Computed values

According to r2SCAN, a Zn atom (bonded to 4 O; to 6 O without the defect; 2.03 Å from the defect) at an O vacancy (charge 0; the missing O was bonded to 2 In and 2 Zn; nearest metals In at 1.4 Å, Zn at 2.0 Å, Zn at 2.0 Å, Zn at 3.3 Å and Ga at 3.3 Å) in amorphous InGaZnO4 (cooled at 270 K/ps) (remark: such values missed their lab check; a learned potential made the glass; the structure isn't a minimum in HSE06; includes a lasting rearrangement of the glass) has a ⁶⁷Zn quadrupole coupling C_Q (eQV_zz/h) of -8.1 MHz and a ηQ of 0.40.
According to r2SCAN with semicore states, a Zn atom (bonded to 4 O at 1.92 to 2.06 Å) in In-Ga-Zn oxide (amorphous, 1:1:2 metal atomic ratio) (quenched sample no. 3, free of defects) (remark: such values missed their lab check; a learned potential made the glass) has a ⁶⁷Zn quadrupole coupling C_Q (eQV_zz/h) of 30.1 MHz.
According to r2SCAN, a Zn atom (bonded to 4 O; 3.87 Å from the defect) at an O vacancy holding one H (charge +1; as H on metal; the missing O was bonded to 2 In and 1 Zn; nearest metals In at 2.1 Å, In at 2.1 Å, Zn at 2.2 Å, In at 3.2 Å and Zn at 3.2 Å) in amorphous In-Ga-Zn oxide (In:Ga:Zn = 5:1:3) (remark: such values missed their lab check; a learned potential made the glass) has a ⁶⁷Zn quadrupole coupling C_Q (eQV_zz/h) of -30.6 MHz and a ηQ of 0.54.
At the r2SCAN level, a Zn atom (bonded to 4 O; 2.91 Å from the defect) at interstitial H (charge -1; as a hydroxyl; nearest metals Zn at 2.3 Å, Zn at 2.4 Å, Zn at 2.5 Å, Zn at 2.7 Å and Zn at 2.9 Å) in amorphous In-Zn oxide (In:Zn = 1:3) (remark: such values missed their lab check; a learned potential made the glass; it may ionize in a larger cell; metals trap two of the electrons, and in HSE06 such forms are almost never as stable as charge +1; includes a lasting rearrangement of the glass) shows a ⁶⁷Zn quadrupole coupling C_Q (eQV_zz/h) of 27.2 MHz and a ηQ of 0.66.
At the HSE06 on r2SCAN geometries level, a Zn atom (bonded to 4 O; 3.90 Å from the defect) at an O vacancy holding one H (charge +1; as H on metal; the missing O was bonded to 2 Ga and 2 Zn; nearest metals Ga at 1.8 Å, Ga at 2.3 Å, Zn at 2.3 Å, Zn at 2.5 Å and Zn at 3.2 Å) in In-Ga-Zn oxide (amorphous, 1:3:6 metal atomic ratio) (remark: such values missed their lab check; a learned potential made the glass) shows a ⁶⁷Zn quadrupole coupling C_Q (eQV_zz/h) of -35.5 MHz.
According to r2SCAN, a Zn atom (bonded to 4 O; 3.76 Å from the defect) at interstitial H (charge +1; as a hydroxyl; nearest metals Ga at 2.5 Å, In at 2.6 Å, Zn at 2.7 Å, Ga at 2.9 Å and Ga at 3.3 Å) in In-Ga-Zn oxide (amorphous, 1:3:2 metal atomic ratio) (remark: such values missed their lab check; a learned potential made the glass; the sign means little, as η is near 1) has a ⁶⁷Zn quadrupole coupling C_Q (eQV_zz/h) of -11.1 MHz and a ηQ of 0.99.
According to LAK on r2SCAN geometries, a Zn atom (bonded to 4 O; 2.77 Å from the defect) at interstitial H (charge +1; as a hydroxyl; nearest metals Zn at 2.4 Å, Zn at 2.6 Å, Zn at 2.6 Å, In at 2.7 Å and Zn at 2.8 Å) in amorphous ternary oxide containing indium and zinc in a mole ratio of 1 to 2 (remark: such values missed their lab check; a learned potential made the glass) has a ⁶⁷Zn quadrupole coupling C_Q (eQV_zz/h) of 29.7 MHz.
According to r2SCAN, a Zn atom (bonded to 4 O; 3.17 Å from the defect) at interstitial H (charge +1; as a hydroxyl; nearest metals Zn at 2.4 Å, In at 2.5 Å, Zn at 2.6 Å, In at 2.7 Å and Ga at 3.0 Å) in amorphous In-Ga-Zn oxide (In:Ga:Zn = 4:2:3) (remark: such values missed their lab check; a learned potential made the glass) has a ⁶⁷Zn quadrupole coupling C_Q (eQV_zz/h) of -13.9 MHz and a ηQ of 0.47.